Calculated properties

Compound	Method	Remark	Hopping diffusion barrier in the easiest direction [eV]	Barrier for exchange with a surface atom [eV]
Mg adatom on Pt(100)	r²SCAN+rVV10	this method missed its lab check on barriers	0.800	1.018